{"formula": "x = 1.5 composition of a-SiOₓ modeled by Si44O66", "case": "one Ar atom, at one cell's bottleneck, in a ring of 6 Si and 6 O atoms, centred 1.95 Å from the nearest atom of the undisturbed glass, closest contact Ar to O 2.48 Å", "xc": "transition-state theory on r2SCAN+rVV10", "remark": "not checked against measurements; the glass is a bond-switching model; uncertain by an order of magnitude or more; a real film may be far more permeable", "common logarithm of that cell's permeation coefficient in mol/(m s Pa) for a dilute gas at 25 °C": -50.2, "common logarithm of that cell's permeation coefficient in mol/(m s Pa) for a dilute gas at 200 °C": -36.9, "common logarithm of that cell's permeation coefficient in mol/(m s Pa) for a dilute gas at 400 °C": -30.1, "common logarithm of that cell's permeation coefficient in mol/(m s Pa) for a dilute gas at 900 °C": -23.2}
{"formula": "aqueous [V(C5H7O2)(H2O)4]²⁺", "case": "octahedral, triplet, ligand bound by 2 carbonyl O; ligand, in any protonation state: acetylacetonate", "xc": "ωB97M-V/SMD//B3LYP-D4 with no outer waters", "partial charge on V from IAO population analysis [e]": 1.51, "intrinsic atomic orbital charge on the acetylacetonate ligand [e]": -0.30, "⟨q_IAO⟩ of the H₂O ligands [e]": 0.20, "charge of the most positive hydrogen atom in the intrinsic atomic orbital basis [e]": 0.450, "V spin population": 1.98}